The (311) surface of IrSn2 in Fm-3m (5.7 Å film) was studied in GGA-PBEsol, where its density of states N(E) averaged over approximately EF ± 0.2 eV equals 0.572 states/eV per atom.
The (001) surface of YCu4P2 in P42/mnm (5.6 Å film) was studied in HSE, where its E_vac − EF equals 4.09 eV.
The (10-10) surface of CuAuO2 in P63/mmc (12.9 Å film) was studied in r²SCAN, where its magnetic moment equals 0.36 μ_B/atom.
Within GGA-PBEsol, the (110) face of Ag9 Cu1 in P4/m (13.5 Å film) is found to have a density of states N(E) averaged over approximately EF ± 0.2 eV of 0.287 states/eV per atom.
A neutral Pd vacancy (site 3 of 5) in ScPd14Zn in P4/mmm (32-atom cell, from the pure elements) was studied in optB88-vdW (remark: doubtful: it includes the strain energy of another functional's geometry), where its E_form equals 1.27 eV.
The (10-10) face of Al1 O3 Si1 in P-31m (4.1 Å film) was studied in r²SCAN+D4, where its calculated band gap Eg equals 3.69 eV.
Within GGA-PBEsol, the (010) face of As1 Pt2 Sn1 Sr1 in P2₁/m (8.9 Å film) is found to have a density of states N(E) averaged over approximately EF ± 0.2 eV of 0.511 states/eV per atom.
Within r²SCAN, the (001) surface of Au3Ga2Al in Pmmn (10.5 Å film) is found to have a surface energy σ of 0.70 J/m².
Within GGA-PBEsol, HfZr4N in P-1 (remark: doubtful: it relaxed to a cell whose proportions differ from the given one's by over 8%) is found to have a Debye temperature from elastic constants of 337.5 K.
Within r²SCAN+rVV10, the (001) surface of Zr4N5 in C2/m (20.4 Å film) is found to have a density of states N(E) averaged over approximately EF ± 0.2 eV of 0.193 states/eV per atom.
Within GGA-PBEsol, the (010) surface of GaAl4P2Sb3 in Cm (8.3 Å film) is found to have an electron affinity χ of 4.27 eV.
The (010) face of Al2 As3 Ga1 in Pmn2₁ (12.1 Å film) was studied in GGA-PBEsol, where its surface energy σ equals 0.80 J/m².